compound	space group	system	observed	functional	remark	result
CuGaTeSe	I2$_{1}$2$_{1}$2$_{1}$	-	-	r²SCAN	-	ρ$_{calc}$ 5.75 g/cc; ΔE vs. competing phases 24 meV per atom; E$_{coh}$ 3.32 eV/atom
La$_{2}$Pt$_{8}$As	Amm2	-	-	PBEsol	-	Allen–Dynes logarithmic average frequency 10.8 meV; λ × mean-squared phonon energy 46 meV²
SrThN$_{2}$	R$\bar{3}$m	-	-	HSE06	-	theoretical E$_{g}$^dir 1.90 eV
Cu$_{2}$WO$_{5}$	C2/m	-	-	r²SCAN	-	rigidity modulus 20 GPa; tensile modulus 55 GPa
anti-ThCr2Si2-type La$_{2}$BiO$_{2}$	-	-	-	r²SCAN	-	reflectance difference between polarizations at 555 nm 24 points
tetradymite (Bi2Te2S)	R-3m	temperature: 300	-	Boltzmann equation in the hybrid HSE06+D3	k-mesh untested	direction-averaged lattice thermal conductivity κ$_{lat}$ at 300 K from the HSE06 phonon BTE 2.59 W/(m K); smallest principal value of the HSE06 BTE lattice thermal conductivity tensor at 300 K 1.473 W/(m K); lattice thermal conductivity anisotropy ratio κ$_{max}$/κ$_{min}$ at 300 K (BTE, HSE06) 2.14
Y$_{4}$PdCd	F$\bar{4}$3m	-	-	r²SCAN	-	E$_{f}$ -0.5 eV/atom
Ta$_{2}$BC	Cmcm	(0 1 0) surface	-	r²SCAN	-	E$_{vac}$ − E$_{F}$ 4.4 eV
RbCd$_{4}$P$_{3}$	P4/mmm	-	-	r²SCAN+rVV10	-	cell volume per atom 25 Å3/atom
Ca$_{2}$Ni$_{2}$Zn	Immm	-	-	phonons alone in r²SCAN, at 300 K	-	conduction-electron mean free path at 300 K calculated with r2SCAN plus any correction for spin-orbit interaction 8.4 nm; ρ$_{ph}$(300 K) from r2SCAN with any SOC correction 16.95 μΩ cm
YFeSbO$_{6}$	C2	-	-	Boltzmann equation in r²SCAN	without scattering by spins	κ$_{ph}$ anisotropy ratio (max/min, 300 K, r2SCAN-BTE) 1.31; minimum principal component of κ$_{ph}$(300 K) from the BTE at the r²SCAN level 6.72 W/(m K); average κ$_{L}$ (r2SCAN, 300 K) 7.9 W/(m K)
dolomite (calcium magnesium dicarbonate)	-	-	-	HSE06	-	theoretical VBM–CBM gap 7.2 eV
chalcopyrite BeSiAs2	I-42d	-	-	HSE06	-	κ$_{L}$ along the highest-κ$_{L}$ direction (BTE, HSE06, 300 K) 140.45 W/(m K)
ThCoSn	P$\bar{6}$2m	-	-	r²SCAN+rVV10	-	second-highest principal plasma energy divided by the highest 0.54; solar absorptance of a flat surface 44 %; visible light transmission (VLT) at 200 nm film thickness 0.00 %; plasmonic quality factor −ε$_{1}$/ε$_{2}$ at 555 nm 0.00; reflectance at 555 nm 54 %; reflectance difference between polarizations at 555 nm 3 points
LiGa$_{3}$P$_{2}$Se$_{2}$	Fmm2	-	-	r²SCAN	-	cell volume per atom 22 Å3/atom
scandium(II) oxide	Pmmn	-	-	r²SCAN	-	E$_{f}$ -3.1 eV/atom
Cu$_{4}$HfTe$_{4}$	I$\bar{4}$2m	gap: HSE06, wavelength: 800, thickness: 500	-	an independent-particle absorption spectrum (r²SCAN, shifted to HSE06's gap)	-	theoretical absorption onset relative to the band gap 0.25 eV; refractive index at a wavelength of 800 nm 3.26; optical birefringence at 800 nm 0.033
LiTaTeO6	P-31c	-	-	r²SCAN	-	E$_{f}$ -2.1 eV/atom
Sc$_{2}$Mn$_{3}$Al	C2	(0 0 1) surface	-	r²SCAN	-	γ$_{surf}$ 1.7 J m-2
CaCd$_{4}$O$_{5}$	P$\bar{6}$m2	temperature: 300	-	Boltzmann equation in PET-MAD, on a structure that the potential relaxed and DFT didn't	-	average κ$_{L}$ at 300 K (MLIP, BTE) 11.39 W/(m K); MLIP-BTE lattice thermal conductivity κ$_{L}$ in the best-conducting direction at 300 K 15.72 W/(m K); κ$_{L}$ along the lowest-κ direction at 300 K (MLIP, BTE) 9.22 W/(m K); MLIP-based Boltzmann-transport lattice thermal conductivity anisotropy (highest/lowest direction) at 300 K 1.70; MLIP-BTE average κ$_{lat}$ at 300 K with no isotope scattering 11.70 W/(m K); MLIP-BTE average phonon linewidth normalized by frequency at 300 K 2.70 %
GdFeO3-type bismuth manganese trioxide	-	-	BiMnO3 (perovskite): density 8.43 g/cm³ (from unit-cell volume)	r²SCAN	-	ρ$_{calc}$ 8.73 g/cc; E$_{coh}$ 4.47 eV/atom; density of states at the Fermi level 0.14 per eV per atom
Ti$_{2}$Zn$_{3}$Al$_{3}$	Pmmm	-	-	r²SCAN	-	theoretical VBM–CBM gap 0.0 eV
CdI2-type germanium disulphide	-	-	-	r²SCAN+rVV10	-	lattice thermal conductivity κ$_{a}$ at 300 K from r2SCAN BTE calculations 12.12 W/(m K); lattice contribution to the thermal conductivity along b at 300 K (Boltzmann transport, r2SCAN meta-GGA) 12.12 W/(m K); c-axis lattice thermal conductivity at 300 K from the Boltzmann transport equation with r2SCAN 2.10 W/(m K); phonon MFP at 50% of cumulative κ$_{L}$ at 300 K from the Boltzmann transport equation with r2SCAN 31.2 nm; isotopically pure average lattice thermal conductivity at 300 K (r2SCAN, BTE) 8.90 W/(m K); four-phonon scattering fraction for heat-carrying modes at 300 K from the Boltzmann transport equation with r2SCAN 4.0 %
PbTe$_{2}$	I4/mcm	-	-	r²SCAN+rVV10	-	ρ$_{calc}$ 7.75 g/cc; ΔE vs. competing phases 50 meV per atom; E$_{coh}$ 2.98 eV/atom; density of states at the Fermi level 0.05 per eV per atom
manganese metatitanate	R3c	-	-	r²SCAN+U, with HSE06's ε∞	-	highest Γ-point phonon frequency including LO–TO splitting 788 cm-1; static birefringence 0.94
Na2MnO3	C2/m	-	-	r²SCAN+U	-	rigidity modulus 77 GPa; tensile modulus 189 GPa
SrYScTe$_{4}$	P2/m	-	-	HSE06	-	theoretical VBM–CBM gap 1.1 eV
dihafnium sulfide	Pnnm	-	-	r²SCAN, from the optical spectrum	-	Drude plasma frequency 2.70 eV
TiNiGa	P-62m	-	-	r²SCAN	-	hyperbolic window width ΔE 0.22 eV; chroma in the L*a*b* color space 1; L* 80; color coordinate a* 1; color coordinate b* 1; smallest eigenvalue of the plasma frequency tensor 0.80 eV
CaCuGe$_{2}$O$_{6}$	C2/c	-	-	r²SCAN+U with independent particles and r²SCAN+U's gap, at long wavelengths	-	long-wavelength birefringence in the independent-particle approximation 0.069; zero-frequency IPA refractive index n(0) 1.93
CuHg$_{2}$Te$_{3}$	Imm2	(0 1 1) surface	-	r²SCAN+rVV10	-	γ$_{surf}$ 0.3 J m-2
Mg$_{2}$GaCr$_{3}$S$_{8}$	R$\bar{3}$m	-	-	r²SCAN	-	maximum local magnetic moment 2.78 μ_B; magnetization 0.00 T; energy advantage of parallel spin alignment over the best alternative arrangement -9 meV per magnetic atom